{"compound": "amorphous HfO2 with 6.7 OH/nm²", "system": "reaction O-H* + HfCl4 → O-HfCl3* + HCl at a full inhibitor layer of dichlorodimethylsilane (bound by SiMe2Cl2 + H* → SiC2H6Cl* + HCl; 3.3 per nm²), less one molecule per cell,, 1.19 nm² cell", "method": "ωB97M-V//r2SCAN+rVV10", "remark": "not checked against measurements; one patch of a glass that a learned potential made", "transition-state energy (relative to the separated reactants) [eV]": -0.14, "activation barrier (from the adsorbed state) [eV]": 1.27, "shift of the transition-state energy by the inhibitor (inhibited less uninhibited surface, each at its best site) [eV]": 1.47, "reaction energy (from the separated reactants to the adsorbed products) [eV]": -0.42, "reaction energy (from the separated reactants to the separated products) [eV]": -0.37}
{"compound": "TiN(111), with a full layer of O in the places of the next N, and H on one O in three, carrying the product of O-H* + Ru(tmm)(CO)3 → O-Ru(CO)3(tmm·H)*", "system": "reaction Ru(CO)3(tmm·H)* + H2 → RuH(CO)3(tmm·H)* + H* (with that H on an atom that held the fragment), 0.93 nm² cell, gas at 10 Pa", "method": "transition-state theory on rev-vdW-DF2//r2SCAN+rVV10", "remark": "not checked against measurements; from a constrained structure, not a true saddle; the precursor's own reaction is doubtful; the reference surface relaxed to a lower form; with estimated vibrations", "log10 of the rate constant of the reaction from the adsorbed state in s⁻¹ (250 °C)": 7.3}